Computed values

Calculations on PtGa8O8 [#225] with DFT (r2SCAN) yield an E(VB) − E(VB−1) of 0.00 eV.
With r2SCAN+rVV10, we obtain for NaHoCdCl6 [#163] an E(VB) − E(VB−1) of 0.00 eV.
With r2SCAN+rVV10, we obtain for Na2LiI3 [#71] an E(VB) − E(VB−1) of 0.00 eV.
Calculations on K2SnAs2 [#72] with r2SCAN+rVV10 yield an E(VB) − E(VB−1) of 0.26 eV.
Calculations on Cs3K2TlF6 [#12] with DFT (r2SCAN) yield an E(VB) − E(VB−1) of 1.26 eV.
Calculations on C2H4N2O4 [#2] with r2SCAN+rVV10 yield an E(VB) − E(VB−1) of 0.00 eV.
With r2SCAN+rVV10, we obtain for K3La2TbSe6 [#12] an E(VB) − E(VB−1) of 0.00 eV.
Calculations on CaTi5O11 [#62] with DFT (r2SCAN) yield an E(VB) − E(VB−1) of 0.00 eV.
Calculations on C5H6N4O3 [P21/c] with r2SCAN+rVV10 yield an E(VB) − E(VB−1) of 0.00 eV.
With DFT (r2SCAN), we obtain for CsNpF8 [#129] an E(VB) − E(VB−1) of 0.00 eV.
With r2SCAN+rVV10, we obtain for C4H8N2O3 [#14] an E(VB) − E(VB−1) of 0.00 eV.
Calculations on ZrNbO4F [#17] with DFT (r2SCAN) yield an E(VB) − E(VB−1) of 0.00 eV.